| Crystal | Symmetry | Case | Method | Mean density of states in a window of roughly ±0.2 eV centred on EF [states/eV per atom] |
|---|---|---|---|---|
| WMo2 | Cmcm | (001) surface, 11.1 Å film | LDA | 0.749 |